Computed values

GGA-PBEsol run on Hf2CuZnSi4 (P-4m2) finished: lattice parameter a = 3.662 Å, unit-cell edge length c = 8.936 Å, density = 8.289 g/cm3, mean distance to the closest neighbouring atom = 2.559 Å
GGA-PBEsol run on rhombohedral cobalt nickel silicide CoNiSi4 (R-3m) finished: lattice parameter a = 3.770 Å, unit-cell edge length c = 18.48 Å, density = 5.037 g/cm3, mean distance to the closest neighbouring atom = 2.289 Å, shortest Si–X distance (X in the first shell) = 2.274 Å, distance from silicon to the furthest atom in its first coordination sphere = 2.666 Å
GGA-PBE run on InGaSb2 (P3m1) finished: lattice parameter a = 4.530 Å, unit-cell edge length c = 7.481 Å, density = 5.346 g/cm3, mean distance to the closest neighbouring atom = 2.745 Å
LDA run on monoclinic Cu2In2SSe3 (C2) finished: lattice parameter a = 12.67 Å, lattice parameter b = 5.635 Å, unit-cell edge length c = 5.645 Å, density = 5.755 g/cm3, mean distance to the closest neighbouring atom = 2.351 Å, ∠(a, c) of the conventional cell = 116.4 °